Computed values

At the rev-vdW-DF2 level, Li3MgAl4 in P-4m2, #115 shows a DOS within ~0.4 eV of EF of 0.311 states/eV per atom.
According to HSEsol, TiW2NbO8 in Pmm2, #25 (remark: doubtful: it relaxed to a cell whose proportions differ from the given one's by over 8%) has a DOS within ~0.4 eV of EF of 0.333 states/eV per atom.
At the r2SCAN+D3(BJ) level, a Bi_Si center (next to 1 Ge, 4 Si and 5 W) in W3GeSi5 in Fmm2, #42 (on 1 of 15 sublattice sites) shows a DOS within ~0.4 eV of EF of 0.158 states/eV per atom.
According to PBEsol, a Pd_Mn^{×} center in MnPd2Ga in P4/mmm, #123 (supercell size: 32 atoms) has a DOS within ~0.4 eV of EF of 0.424 states/eV per atom, a spin polarization ratio near the Fermi energy of -55.24 %, a total spin moment per cell of 30.21 Bohr magnetons and a maximum spin magnetic moment on a single atom of 3.912 Bohr magnetons.
Experimentally, CoPd (phase not stated) has an ordered moment of 1.97 μB (for Co, neutron diffraction). At the PBEsol level, CoPd in P-6m2, #187 shows a DOS within ~0.4 eV of EF of 1.090 states/eV per atom, a spin polarization ratio near the Fermi energy of -60.97 % and a maximum spin magnetic moment on a single atom of 2.030 Bohr magnetons.
At the r²SCAN level, Pt4Ni3 in R3, #146 shows a DOS within ~0.4 eV of EF of 1.019 states/eV per atom, a spin polarization ratio near the Fermi energy of -52.00 % and a maximum spin magnetic moment on a single atom of 0.989 Bohr magnetons.
According to vdW-DF3-opt2, a V_Au^{×} center (13-fold site) in Au4CuGa2 in Pbam, #55 (supercell size: 28 atoms) has a DOS within ~0.4 eV of EF of 0.319 states/eV per atom.
At the BEEF-vdW level, a Co_In center (3-fold site) in In3Se4 in R-3m, #166 (on 1 of 12 sublattice sites) shows a DOS within ~0.4 eV of EF of 0.235 states/eV per atom, a spin polarization ratio near the Fermi energy of -24.27 %, a total spin moment per cell of 2.695 Bohr magnetons and a maximum spin magnetic moment on a single atom of 2.160 Bohr magnetons.
According to r²SCAN, a Cl_Br center in AuSe6Br2 in P-1, #2 (on 1 of 6 sublattice sites) (remark: doubtful: the average over energy may be far from the value at the Fermi level itself, and can even change the other way) has a DOS within ~0.4 eV of EF of 0.290 states/eV per atom.
At the r²SCAN level, an O_i^{×} center in Pt5Cu7 in C2/m, #12 (supercell size: 36 atoms) shows a DOS within ~0.4 eV of EF of 0.626 states/eV per atom.
At the AM05 level, V3Mo5 in Im-3m, #229 shows a DOS within ~0.4 eV of EF of 0.677 states/eV per atom.
At the r²SCAN level, Ca5Au2 in C2/c, #15 shows a DOS within ~0.4 eV of EF of 0.776 states/eV per atom.
At the r²SCAN level, a Sn_In center (site 1 of 3) in Sr5In3 in Fmmm, #69 (on 1 of 12 sublattice sites) shows a DOS within ~0.4 eV of EF of 0.922 states/eV per atom.
At the WC+SOC level, ZnPbSe2 in P4/mmm, #123 shows a DOS within ~0.4 eV of EF of 0.245 states/eV per atom.
According to r²SCAN, face-centered cubic palladium has a DOS within ~0.4 eV of EF of 1.758 states/eV per atom.
At the LDA level, Ta2WMoC4 in P3m1 shows a DOS within ~0.4 eV of EF of 0.491 states/eV per atom.
At the r²SCAN level, Ta4CoIr3Ge4 in Pm, #6 shows a DOS within ~0.4 eV of EF of 0.352 states/eV per atom and a ΔH_mix relative to TaCoGe (Pnma) and TaIrGe (Pnma) of 3.630 meV per atom.
At the PBEsol level, a Pt_i^{×} center in Pt3In4 in R-3m, #166 (supercell size: 28 atoms) shows a DOS within ~0.4 eV of EF of 0.414 states/eV per atom.
At the HSE06 level, Mo6GaSi in Pm-3, #200 shows a DOS within ~0.4 eV of EF of 0.379 states/eV per atom.
According to r²SCAN, a V_Ti^{×} center (14-fold site) in Ti3Fe in Cmcm, #63 (supercell size: 24 atoms) has a DOS within ~0.4 eV of EF of 1.173 states/eV per atom.
According to r²SCAN, a V_Ni^{×} center (site 1 of 2) in PtNi2Ga in I-4m2, #119 (supercell size: 32 atoms) has a DOS within ~0.4 eV of EF of 1.117 states/eV per atom.
According to PBEsol, a Sr_Ba center in BaCuSi in P213, #198 (on 1 of 8 sublattice sites) has a DOS within ~0.4 eV of EF of 0.549 states/eV per atom.
According to r²SCAN, an Au_Yb^{×} center (4-fold site) in Yb5Au3 in I4/mcm, #140 (supercell size: 32 atoms) (remark: doubtful) has a DOS within ~0.4 eV of EF of 6.238 states/eV per atom.
According to r2SCAN+SOC, an In_La^{×} center in La6In2C in Fm-3m, #225 (supercell size: 36 atoms) has a DOS within ~0.4 eV of EF of 0.905 states/eV per atom.